[HISS] Co2Mo, slab cut parallel to the (001) plane, ~8 Å thick ({0001} of the parent hexagonal lattice), outermost Co replaced by Ni: D(E) averaged from about 0.2 eV below to about 0.2 eV above EF = 0.333 states/eV per atom, spin polarization ratio near the Fermi energy = 10.25 %, largest local spin magnetic moment μ_spin = 1.819 μ_B
[r2SCAN] stannite ZnCu2GeTe4, Co-for-Cu substitution, 1-in-8 replacement (remark: doubtful): substitution energy E_sub = 0.64 eV
[rev-vdW-DF2] ordered SnSe0.625S0.375 in P1: formation energy from the elements = -0.51 eV per atom
[r2SCAN] La3P2S in P-3m1, neutral La vacancy defect (next to 3 P and 3 S), 54-site supercell (remark: doubtful): D(E) averaged from about 0.4 eV below to about 0.4 eV above EF = 0.232 states/eV per atom